Calculated properties

Task: estimate the HSE06 result for N_Si (q = 0) in CaRhSiN in P4/nmm, #129 (32-atom cell, from the pure elements) (remark: doubtful: it includes the strain energy of another functional's geometry).
Answer: formation energy 4.07 eV

Q: What does HSE06 give for a neutral Ni vacancy (site 2 of 3) in Ni3Au3InSn5 in P3m1 (36-atom cell, from the pure elements) (remark: doubtful: it includes the strain energy of another functional's geometry)?
A: The formation energy is 0.87 eV.